Simulation summary

When SnGeTeSe (space group Cm) (2:2 superlattice) is calculated with PET-MAD-S 1.6 (machine-learned potential), the E_form is -0.2 eV/atom.

When Ta2WCo (space group Fm-3m) is calculated with DFT-LDA, the net magnetization is 0.2 Bohr magnetons per atom.

We ran PBE+D3(BJ) on a 2D form of niobium disulphide (two stacked monolayers, same orientation, sulfur over hollow sites) and found that its density of states within about 0.2 eV of the Fermi energy is 0.850 states/eV per atom and its bilayer binding energy is 0.527 J m-2.

We ran GW (G0W0 from PBE) on B3 magnesia and found that its calculated band gap is 5.9 eV. When MgO (Fm-3m) is measured, the band gap is 7.7 eV (approximate).

When ordered Ge0.75Sn0.25 (space group P3m1) is calculated with MACE-MPA-0 (machine-learned potential), the E_form is 0.0 eV/atom.

When a 2D form of PtNiSe2 (bilayer, parallel stacking, Se over Ni) is calculated with PBE+D3(BJ) (remark: doubtful), the work function φ is 5.0 eV.

We ran rev-vdW-DF2 on a 2D form of molybdenum diselenide and found that its calculated band gap is 1.5 eV.

We ran r2SCAN meta-GGA on CsSnIClBr (space group Pmmm) (1:1 superlattice) and found that its E_form is -1.4 eV/atom.

We ran DFT (PBEsol) on Hg2SiGeN4 (space group P3m1) (1:1 superlattice) and found that its mean atomic volume is 13 Å^3/atom.

When Au2Pd2In3Sn (space group Pmm2) is calculated with PET-OMAD-S (machine-learned potential), the bulk modulus B is 96 GPa.

When a 2D form of vanadium disulfide (double layer, interlayer rotation 180°, S at the V top site) is calculated with DFT-LDA, the net magnetization is 0.0 Bohr magnetons per atom.

We ran GW (G0W0 from PBE) on tetragonal perovskite PTO and found that its calculated band gap is 3.8 eV.

We ran TPSS on Sc4AlInN6 (space group Pmmm) (1:1 superlattice) and found that its calculated band gap is 0.9 eV.

We ran DFT (PBEsol) on ordered Si0.5Ge0.5O2 (space group F-43m) (1:1 superlattice) and found that its me* is 0.48 mₑ.

When a 2D form of Bi2SSe2 (double layer, interlayer rotation 180°, Se at the Bi top site) is calculated with PBE+D3(BJ), the electron affinity is 5.0 eV.

When a 2D form of PtSSe (double layer, interlayer rotation 180°, Se at the Pt top site) is calculated with DFT-LDA (remark: doubtful), the VBM depth below vacuum is 5.9 eV.

When ordered Cd0.5Hg0.5Te (space group P3m1) is calculated with DFT (PBEsol), the mean atomic volume is 35 Å^3/atom.

When a sheet of TaS2 (two layers, parallel, S over S) is calculated with optB88-vdW, the density of states within about 0.2 eV of the Fermi energy is 0.802 states/eV per atom and the bilayer binding energy is 0.353 J m-2.

When CoNiAsP (space group P3m1) (1 + 1 superlattice) is calculated with SevenNet-0 (machine-learned potential), the bulk modulus B is 167 GPa.

When SrCaH4 (space group P4/mmm) (1 + 1 superlattice) is calculated with r2SCAN+D3(BJ), the mean atomic volume is 15 Å^3/atom.

When lithium gallium oxide (space group P3m1) is calculated with DFT (PBEsol), the E_form is -1.9 eV/atom.

We ran rev-vdW-DF2 on a sheet of PbSe and found that its E_form is -0.2 eV/atom.

When CoNiAgCuSn4 (space group P2/m) (1:1 superlattice) is calculated with PW91, the calculated band gap is 0.0 eV.

We ran DFT (PBEsol) on hcp cobalt and found that its lattice parameter a is 2.454 Å, its unit-cell edge length c is 3.961 Å, its calculated density is 9.471 g/cc, its mean distance to the closest neighbouring atom is 2.435 Å and its mean Co–neighbor distance (12 nearest neighbors) is 2.445 Å. Experiment gives it a = 2.51, c = 4.09 Å and a density of 8.8 g/cm³ (hexagonal, 293 K).